DFT results

LiNdGeO4 (Pbcn) was studied in DFT-r2SCAN (remark: 4f moments left out), where its partial atomic volume of the most easily extracted lithium atom equals 1.3 Å³ and its ΔM_tot of the cell on removal of one Li atom equals 0.99 μB.